According to SevenNet-l3i5+D3(BJ) (machine-learned potential), HfTeSe4 (C2/m) has a cell volume per atom of 25.6 Å³ per atom.
At the MS-PBEl level, InIr2Ge (P4/mmm) shows a cell volume per atom of 15.4 Å³ per atom.